## K2TaVO6 [Amm2], under biaxial strain of -2.25% in the (001) plane
GLLB-SC results
calculated smallest direct gap: 4.117 eV

## ordered MoS0.5SeTe0.5 [P3m1], under biaxial strain of +1% in the (0001) plane
LDA results
volume: 20.4 Å³ per atom

## ordered MgTe0.25Se0.75 [P-43m]
PBEsol results
formation energy: -1.10 eV per atom

## Zr3GeO8 [Amm2]
PBEsol results
formation energy: -2.99 eV per atom